First-principles data

DFT (PBEsol) gives V3Mn3Pb2 (Pm) an average distance from the Pb site to its 12 nearest neighbors of 2.850 Å.